vdW-DF-cx gives the (110) face of tetragonal Co3Ni [P4/mmm] (6.9 Å thick film) a density of states within about 0.2 eV of the Fermi energy of 1.260 states/eV per atom, a spin polarisation near the Fermi level of -73.68 % and a largest single-site spin moment (m_max) of 1.832 Bohr magnetons.
vdW-DF-cx gives a (111) slab of TiPt3 (thickness ≈ 9 Å, Ni substituted for the outermost Pt) a density of states within about 0.2 eV of the Fermi energy of 0.684 states/eV per atom.
PBE+D3(BJ) predicts that YCl [R-3m] has a density of states within about 0.2 eV of the Fermi energy of 1.606 states/eV per atom and a mean carrier speed at the Fermi energy of 0.932 10⁵ m/s.
PBE gives the (11-20) face of delta-tungsten mononitride (7.2 Å thick film) a density of states within about 0.2 eV of the Fermi energy of 0.645 states/eV per atom.
PBEsol gives a (001) slab of CoCu2 (thickness: approx. 11 Å) a density of states within about 0.2 eV of the Fermi energy of 0.895 states/eV per atom, a spin polarisation near the Fermi level of -62.98 % and a largest single-site spin moment (m_max) of 1.674 Bohr magnetons.
PBE gives the (110) surface of Fe3CoB2 [Fmm2] (3.6 Å film) a density of states within about 0.2 eV of the Fermi energy of 0.877 states/eV per atom, a spin polarisation near the Fermi level of -48.53 % and a largest single-site spin moment (m_max) of 2.486 Bohr magnetons.
LDA gives the (001) face of orthorhombic Hf2ZrC3 [Immm] (14.6 Å thick film) a density of states within about 0.2 eV of the Fermi energy of 0.308 states/eV per atom.
optB88-vdW gives a two-dimensional (2D) nanosheet of 6R-tantalum(IV) sulfide (thickness of 2 layers) a density of states within about 0.2 eV of the Fermi energy of 0.612 states/eV per atom.